Calculated properties

At the PBEsol+D3(BJ) level, orthorhombic InTeS in Cmcm shows a calculated electronic band gap of 0.00 eV.
According to DFT (PBEsol), CdZn4S3Te2 in R3m (at 4 GPa) has a volume per atom of 22.3 Å3/atom.
At the PBEsol+D3 level, rhombohedral Bi3Mg4K in R-3m (remark: without LO-TO splitting) shows a highest optical phonon frequency at Γ of 280 cm-1.
According to PET-MAD-S 1.6 (machine-learned potential), triclinic GaK3CsI5 in P1 has a formation energy from the elements of -1.54 eV/atom.
At the DFT (PBEsol) level, YScO3 in R32 (remark: without LO-TO splitting) shows a highest optical phonon frequency at Γ of 603 cm-1.
At the BEEF-vdW level, Y2La2O in P4/mmm (on the lattice of Y2Sc2O) shows a near-Fermi-level density of states (DOS, window half-width ≈ 0.2 eV) of 1.016 states/eV per atom.
At the DFT (PBEsol) level, orthorhombic CdNa2I4 in Cmmm shows a static dielectric constant ε_0 of 7.6.
According to SCAN, tetragonal LaGe2TaO8 in I-4m2 has an electron band mass of 0.43 mₑ.